DFT results

Calculations on Mg$_{2}$In$_{2}$La$_{2}$PtLi (P1, no. 1) with HSEsol (remark: doubtful: it includes the strain energy of another functional's geometry) yield an excess enthalpy over a mechanical mixture of Amm2 Mg$_{4}$La$_{2}$PtLi and Amm2 In$_{4}$La$_{2}$PtLi of -50.67 meV atom⁻¹.